Computed values

| compound | symmetry | system | functional | remark | result |
|---|---|---|---|---|---|
| Al2Ru | - | film with its surfaces parallel to the (10-10) planes, about 15 Å thick ({211} on the underlying cubic axes) | r2SCAN | doubtful | near-Fermi-level density of states (DOS, window half-width ≈ 0.2 eV) 0.526 states/eV per atom |
| CuAu-ordered InGaP2 | P-4m2 | - | PBE+D3 | - | bulk modulus 69 GPa |
| Al3FeCo2Ni2 | I4mm | - | SevenNet-l3i5 (machine-learned potential) | - | ΔHf -0.49 eV per atom |
| cubic thallium iodide | Fm-3m, cubic | (110) surface plane, 12.6 Å film | LDA | doubtful: it includes the strain energy of another functional's geometry | surface energy γ 0.28 J m-2 |
| rhombohedral VLiO2 | R-3m, rhombohedral | (11-20) surface plane, 5.5 Å film | AM05 | - | E_vac − EF 3.14 eV |
| orthorhombic Al2CuCo | Pmn2_1, orthorhombic | (100) surface plane, 8.3 Å film | EAM (force field) | - | surface energy γ 1.30 J m-2 |
| monoclinic ordered Zr0.5Ti0.5H2 | C2/m, monoclinic | substitutional Hf impurity at the Zr site, 1 in 4 | vdW-DF-C09 | - | near-Fermi-level density of states (DOS, window half-width ≈ 0.4 eV) 0.327 states/eV per atom |
| Zn2SSe | P3m1 | - | PBE | - | cell length a 3.949 Å; lattice parameter c 12.94 Å; volumetric mass density 4.597 g/cm³; mean nearest-neighbour distance 2.398 Å; minimum distance between any two atoms 2.359 Å |